DFT results

DFT (PBE) run on ordered MgS₀.₅Se₀.₅ [No. 115], neutral point defect Sᵢ, 32-atom cell finished: largest atomic shift in the host crystal = 1.075 Å
PBEsol+D3 run on wurtzite magnesium selenide [No. 186], (112̄0) slab, 8.4 Å film finished: E_vac − E_VBM = 6.29 eV